First-principles data

rhombohedral YBiO3 [R3c]; DFT (r2SCAN); m* of holes parallel to the (001) plane 3.9 m₀; effective mass of holes in the c direction 3.0 m₀
monoclinic Sr2PbCdCl8 [P2/m]; r2SCAN+rVV10; hole effective mass along a direction 7° from [101] 1.0 m₀; effective mass of holes in the b direction 1.4 m₀; hole effective mass along a direction 8° from [10−1] 4.6 m₀
Ca2AcRuO6 [Pc]; DFT (r2SCAN); hole eff. mass (6° from ab-plane normal) 14 m₀; effective mass of holes in the b direction 15 m₀; effective hole mass along a direction 6° from the a axis 29 m₀
monoclinic GdBiO4 [C2/c]; DFT (r2SCAN); effective mass of holes at 20° to the c-axis 2.9 m₀; valence-band hole effective mass at an angle of 20° to the reciprocal axis a* 4.5 m₀; effective mass of holes in the b direction 5.3 m₀
orthorhombic BaMg2MnTe4 [Cmcm]; r2SCAN+rVV10; effective mass of holes in the c direction 0.41 m₀; hole mass along the a-axis 2.0 m₀; effective mass of holes in the b direction 3.3 m₀
ScTeBr [Pmmn]; r2SCAN+rVV10; hole mass along the a-axis 0.19 m₀; effective mass of holes in the b direction 0.44 m₀; effective mass of holes in the c direction 30 m₀
tetragonal SrPaNb2O8 [I-4]; DFT (r2SCAN); m* of holes parallel to the (001) plane 43 m₀
monoclinic KTlWS4 [P2_1/m]; r2SCAN+rVV10; effective mass of holes in the b direction 0.60 m₀; effective hole mass along a direction 2° from the a axis 1.5 m₀; hole eff. mass (2° from ab-plane normal) 27 m₀
tetragonal BeP2 (beryllium diphosphide) [P4_12_12]; DFT (r2SCAN); m* of holes parallel to the (001) plane 0.90 m₀; effective mass of holes in the c direction 0.38 m₀
S [C2221]; r2SCAN+rVV10; hole mass along the a-axis 0.62 m₀; effective mass of holes in the c direction 0.99 m₀; effective mass of holes in the b direction 2.2 m₀
monoclinic LiCrGe2O6 [P2_1/c]; r2SCAN+U; effective mass of holes in the b direction 4.2 m₀; effective hole mass along a direction 4° from the a axis 12 m₀; hole eff. mass (4° from ab-plane normal) 16 m₀
triclinic Y4Al4O11 [P1]; DFT (r2SCAN); hole mass m_h at 39° off the b-axis 0.66 m₀; valence-band hole effective mass at an angle of 39° to the reciprocal axis a* 1.0 m₀; hole eff. mass (2° from ab-plane normal) 48 m₀
trigonal Cs4Ag6S5 [P31m]; r2SCAN+rVV10; m* of holes parallel to the (001) plane 1.8 m₀; effective mass of holes in the c direction 4.4 m₀
hexagonal BaGa3Cr9O19 [P6_3mc]; r2SCAN+U; m* of holes parallel to the (001) plane 38 m₀
monoclinic Na2ScNpTe4 [P2/m]; r2SCAN+rVV10; effective hole mass along a direction 11° from the a axis 0.66 m₀; hole eff. mass (11° from ab-plane normal) 2.0 m₀; effective mass of holes in the b direction 2.1 m₀
(NH4)2V3O8 [P4bm]; r2SCAN+U+rVV10; m* of holes parallel to the (001) plane 5.8 m₀